r2SCAN+rVV10 run on KS3 (space group P21/c) finished: elastic stiffness constant C11 = 39.6 GPa, elastic stiffness constant C12 = 3.6 GPa, elastic stiffness constant C13 = 7.0 GPa, elastic stiffness constant C22 = 28.4 GPa, elastic stiffness constant C23 = 10.3 GPa, elastic stiffness constant C33 = 21.2 GPa
r2SCAN meta-GGA run on BaSrMnCu2As2O2 (space group I4mm) finished: elastic stiffness constant C11 = 162 GPa, elastic stiffness constant C12 = 57.3 GPa, elastic stiffness constant C13 = 55.6 GPa, elastic stiffness constant C33 = 95.9 GPa, elastic stiffness constant C44 = 59.4 GPa, elastic stiffness constant C66 = 66.0 GPa
r2SCAN meta-GGA run on tetragonal Co1 Dy1 In5 (space group P4/mmm, #123) finished: elastic stiffness constant C11 = 139 GPa, elastic stiffness constant C12 = 43.9 GPa, elastic stiffness constant C13 = 49.3 GPa, elastic stiffness constant C33 = 138 GPa, elastic stiffness constant C44 = 36.7 GPa, elastic stiffness constant C66 = 45.6 GPa
r2SCAN meta-GGA run on Ba2MgB6O12 (space group R-3) finished: elastic stiffness constant C11 = 186 GPa, elastic stiffness constant C12 = 40.0 GPa, elastic stiffness constant C13 = 33.3 GPa, elastic stiffness constant C33 = 78.6 GPa, elastic stiffness constant C44 = 16.1 GPa, elastic stiffness constant C14 = -9.1 GPa
r2SCAN+rVV10 run on triclinic P1 S1 Se3 Y1 (space group P-1, #2) finished: elastic stiffness constant C24 = -0.8 GPa, elastic stiffness constant C25 = 1.5 GPa, elastic stiffness constant C26 = -4.8 GPa, elastic stiffness constant C34 = 0.9 GPa, elastic stiffness constant C35 = -1.0 GPa, elastic stiffness constant C36 = 0.2 GPa
r2SCAN+U run on Mn2FeSbO6 (space group P21/c) finished: elastic stiffness constant C11 = 297 GPa, elastic stiffness constant C12 = 141 GPa, elastic stiffness constant C13 = 116 GPa, elastic stiffness constant C22 = 342 GPa, elastic stiffness constant C23 = 126 GPa, elastic stiffness constant C33 = 282 GPa
r2SCAN+rVV10 run on rhombohedral B1 Se3 Te4 Y8 (space group R-3m, #166) finished: elastic stiffness constant C11 = 131 GPa, elastic stiffness constant C12 = 35.5 GPa, elastic stiffness constant C13 = 51.8 GPa, elastic stiffness constant C33 = 121 GPa, elastic stiffness constant C44 = 58.0 GPa, elastic stiffness constant C14 = -19.4 GPa
r2SCAN meta-GGA run on monoclinic Cu1 S4 Sc5 (space group C2/m, #12) finished: elastic stiffness constant C46 = -20.1 GPa
r2SCAN meta-GGA run on orthorhombic ordered Hf1.5Zr0.5Si (space group Fmm2, #42) finished: elastic stiffness constant C44 = 90.2 GPa, elastic stiffness constant C55 = 125 GPa, elastic stiffness constant C66 = 127 GPa
r2SCAN meta-GGA run on rhombohedral Ag3 Ir1 Sc4 (space group R-3m, #166) finished: elastic stiffness constant C11 = 155 GPa, elastic stiffness constant C12 = 83.2 GPa, elastic stiffness constant C13 = 74.5 GPa, elastic stiffness constant C33 = 167 GPa, elastic stiffness constant C44 = 32.5 GPa, elastic stiffness constant C14 = -4.6 GPa
r2SCAN meta-GGA run on ZrNb5 (space group Cmmm) finished: elastic stiffness constant C44 = 13.0 GPa, elastic stiffness constant C55 = 63.3 GPa, elastic stiffness constant C66 = 11.3 GPa
r2SCAN meta-GGA run on tetragonal Ir2 Si1 V1 (space group P4/mmm, #123) finished: elastic stiffness constant C11 = 542 GPa, elastic stiffness constant C12 = 91.9 GPa, elastic stiffness constant C13 = 144 GPa, elastic stiffness constant C33 = 464 GPa, elastic stiffness constant C44 = 143 GPa, elastic stiffness constant C66 = 109 GPa
r2SCAN meta-GGA run on monoclinic Cu1 Pd5 (space group C2/m, #12) finished: elastic stiffness constant C46 = -21.8 GPa
r2SCAN meta-GGA run on rhombohedral Ag6 F12 Se1 (space group R-3, #148) finished: elastic stiffness constant C15 = -1.8 GPa
r2SCAN+U run on alpha-nickel pyrophosphate finished: elastic stiffness constant C46 = -24.0 GPa
r2SCAN+rVV10 run on orthorhombic As2 In1 K2 Li1 (space group Cmce, #64) finished: elastic stiffness constant C11 = 63.0 GPa, elastic stiffness constant C12 = 16.7 GPa, elastic stiffness constant C13 = 12.0 GPa, elastic stiffness constant C22 = 47.7 GPa, elastic stiffness constant C23 = 17.2 GPa, elastic stiffness constant C33 = 61.8 GPa
r2SCAN meta-GGA run on triclinic tribarium tungstate (space group P1, #1) finished: elastic stiffness constant C11 = 141 GPa, elastic stiffness constant C12 = 73.0 GPa, elastic stiffness constant C13 = 67.6 GPa, elastic stiffness constant C22 = 157 GPa, elastic stiffness constant C23 = 66.2 GPa, elastic stiffness constant C33 = 145 GPa
r2SCAN meta-GGA run on Ta6Zn7 (space group R-3m) finished: elastic stiffness constant C11 = 342 GPa, elastic stiffness constant C12 = 101 GPa, elastic stiffness constant C13 = 96.9 GPa, elastic stiffness constant C33 = 345 GPa, elastic stiffness constant C44 = 98.7 GPa, elastic stiffness constant C14 = -1.3 GPa
r2SCAN meta-GGA run on Cr5Mn (space group Cmmm) finished: elastic stiffness constant C44 = 101 GPa, elastic stiffness constant C55 = 101 GPa, elastic stiffness constant C66 = 70.6 GPa
r2SCAN meta-GGA run on Ag2Hg7P8Br6 (space group C2/m) finished: elastic stiffness constant C11 = 73.5 GPa, elastic stiffness constant C12 = 29.1 GPa, elastic stiffness constant C13 = 43.0 GPa, elastic stiffness constant C22 = 86.6 GPa, elastic stiffness constant C23 = 49.6 GPa, elastic stiffness constant C33 = 70.0 GPa
r2SCAN meta-GGA run on monoclinic Hf4 N8 Sc3 (space group C2/m, #12) finished: elastic stiffness constant C44 = 164 GPa, elastic stiffness constant C55 = 169 GPa, elastic stiffness constant C66 = 171 GPa, elastic stiffness constant C15 = -10.5 GPa, elastic stiffness constant C25 = 2.0 GPa, elastic stiffness constant C35 = -9.8 GPa
r2SCAN meta-GGA run on orthorhombic Ga1 Ge3 Mg4 (space group Pmm2, #25) finished: elastic stiffness constant C11 = 113 GPa, elastic stiffness constant C12 = 18.8 GPa, elastic stiffness constant C13 = 53.9 GPa, elastic stiffness constant C22 = 107 GPa, elastic stiffness constant C23 = 36.0 GPa, elastic stiffness constant C33 = 103 GPa
r2SCAN+rVV10 run on monoclinic Cr1 Pt2 S6 (space group C2/m, #12) finished: elastic stiffness constant C11 = 55.6 GPa, elastic stiffness constant C12 = 29.6 GPa, elastic stiffness constant C13 = 28.6 GPa, elastic stiffness constant C22 = 146 GPa, elastic stiffness constant C23 = 50.8 GPa, elastic stiffness constant C33 = 121 GPa
r2SCAN meta-GGA run on La2PdCu (space group P21/m) finished: elastic stiffness constant C11 = 66.4 GPa, elastic stiffness constant C12 = 53.9 GPa, elastic stiffness constant C13 = 51.1 GPa, elastic stiffness constant C22 = 78.2 GPa, elastic stiffness constant C23 = 46.2 GPa, elastic stiffness constant C33 = 71.3 GPa